Calculated properties

compound	system	theory	remark	result
amorphous Si42C10O64 cell representing H-free SiOC with 9 at.% C	one Xe atom, at one cell's bottleneck, in a ring of 12 Si, 1 C and 11 O atoms, centred 2.75 Å from the nearest atom of the undisturbed glass, closest contact Xe to O 2.95 Å	rev-vdW-DF2 on r2SCAN+rVV10 geometries	not checked against measurements; the glass is a bond-switching model; the top is approximate, as no saddle converged	percolation barrier for permeation through the glass, measured from the free gas 0.44 eV; energy barrier for diffusion along the easiest path through the glass (highest point minus lowest-energy site) 0.82 eV
low-k organosilicate glass (SiCOH) with a 1:1 CH3:Si ratio (Si22C22O33H66 supercell)	one CO2 molecule, at one cell's bottleneck, centred 0.97 Å from the nearest atom of the undisturbed glass, closest contact O to H 2.51 Å	r2SCAN on r2SCAN+rVV10 geometries	not checked against measurements; the glass is a bond-switching model; a lower path may be missing	percolation barrier for permeation through the glass, measured from the free gas 0.28 eV; energy barrier for diffusion along the easiest path through the glass (highest point minus lowest-energy site) 0.41 eV
porous organosilicate glass (SiCOH) with two methyl groups to three Si (modelled as Si27C18O45H54)	one Xe atom, at one cell's bottleneck, centred 2.52 Å from the nearest atom of the undisturbed glass, closest contact Xe to H 3.04 Å	r2SCAN+rVV10	not checked against measurements; the glass is a bond-switching model; the top is approximate, as no saddle converged	percolation barrier for permeation through the glass, measured from the free gas -0.11 eV; energy barrier for diffusion along the easiest path through the glass (highest point minus lowest-energy site) 0.14 eV; zero-point energy correction to the permeation barrier 0.01 eV
amorphous HfSiO4	one Kr atom, at one cell's bottleneck, in a ring of 3 Hf, 4 Si and 7 O atoms, centred 1.6 Å from the nearest atom of the undisturbed glass, closest contact Kr to O 2.69 Å	PBE0-D3(BJ) on r2SCAN+rVV10 geometries	not checked against measurements; a learned potential made the glass	percolation barrier for permeation through the glass, measured from the free gas 2.80 eV; energy barrier for diffusion along the easiest path through the glass (highest point minus lowest-energy site) 2.99 eV
a-C:H with 36 at.% H (modeled as C96H54)	one H2O molecule, at one cell's bottleneck, in a ring of 26 C atoms, centred 1.39 Å from the nearest atom of the undisturbed glass, closest contact H to H 1.83 Å	rev-vdW-DF2 on r2SCAN+rVV10 geometries	not checked against measurements; the glass is a bond-switching model; for the intact gas, which may also react with the glass	percolation barrier for permeation through the glass, measured from the free gas 1.68 eV; energy barrier for diffusion along the easiest path through the glass (highest point minus lowest-energy site) 2.07 eV
amorphous phase of Si2N2O	one Ar atom, at one cell's bottleneck, in a ring of 6 Si, 5 N and 1 O atoms, centred 1.56 Å from the nearest atom of the undisturbed glass, closest contact Ar to O 2.23 Å	rev-vdW-DF2 on r2SCAN+rVV10 geometries	not checked against measurements; a learned potential made the glass	percolation barrier for permeation through the glass, measured from the free gas 5.99 eV
reduced-density amorphous SiO2	one N2 molecule, at one cell's bottleneck, in a ring of 8 Si and 8 O atoms, centred 2.76 Å from the nearest atom of the undisturbed glass, closest contact N to O 2.84 Å	r2SCAN+rVV10	not checked against measurements; the glass is a bond-switching model; one of the path's saddles is unconfirmed, so the barrier may be too low; the top is approximate, as no saddle converged	percolation barrier for permeation through the glass, measured from the free gas -0.10 eV; energy barrier for diffusion along the easiest path through the glass (highest point minus lowest-energy site) 0.19 eV; zero-point energy correction to the permeation barrier 0.03 eV
organosilicate glass (SiCOH) with one methyl group to three Si (modelled as Si30C10O55H30)	one HF molecule	r2SCAN on r2SCAN+rVV10 geometries	not checked against measurements; the glass is a bond-switching model; in some cells a lower path may be missing, or the gas only turns or shifts at the saddle	energy barrier for permeation from the gas phase to the highest saddle point on the most favourable path through the glass, median across 5 simulation cells -0.11 eV; median diffusion barrier over 5 cells (highest point on the lowest-barrier path through the glass, relative to the lowest-energy site) 0.36 eV
amorphous Si36O75H6 cell representing SiO2 with one OH per six silicon atoms	one H2O molecule, at one cell's bottleneck, in a ring of 7 Si and 7 O atoms, centred 2.04 Å from the nearest atom of the undisturbed glass, closest contact H to O 1.97 Å	r2SCAN on r2SCAN+rVV10 geometries	not checked against measurements; the glass is a bond-switching model	percolation barrier for permeation through the glass, measured from the free gas 0.28 eV; energy barrier for diffusion along the easiest path through the glass (highest point minus lowest-energy site) 0.87 eV
amorphous HfO2	one N2 molecule, at one cell's bottleneck, centred 1.59 Å from the nearest atom of the undisturbed glass, closest contact N to Hf 2.22 Å	r2SCAN on r2SCAN+rVV10 geometries	not checked against measurements; a learned potential made the glass; bonds of the glass change; for the intact gas, which may also react with the glass; the gas only turns or shifts at the saddle; a lower path may be missing	percolation barrier for permeation through the glass, measured from the free gas 5.08 eV; energy barrier for diffusion along the easiest path through the glass (highest point minus lowest-energy site) 3.49 eV
Si36F8O68 model of FSG (SiOF) containing 7 atom % F	one H2O molecule, at one cell's bottleneck, in a ring of 8 Si and 8 O atoms, centred 2.32 Å from the nearest atom of the undisturbed glass, closest contact H to O 1.85 Å	rev-vdW-DF2 on r2SCAN+rVV10 geometries	not checked against measurements; the glass is a bond-switching model	percolation barrier for permeation through the glass, measured from the free gas -0.03 eV; energy barrier for diffusion along the easiest path through the glass (highest point minus lowest-energy site) 0.37 eV
phosphosilicate glass with one P to eight Si (modelled as Si32P4O74)	one H2O molecule	PBE0-D3(BJ) on r2SCAN+rVV10 geometries	not checked against measurements; the glass is a bond-switching model; in some cells a lower path may be missing, or one of the path's saddles is unconfirmed, so the barrier may be too low	energy barrier for permeation from the gas phase to the highest saddle point on the most favourable path through the glass, median across 5 simulation cells 0.23 eV; median diffusion barrier over 5 cells (highest point on the lowest-barrier path through the glass, relative to the lowest-energy site) 0.80 eV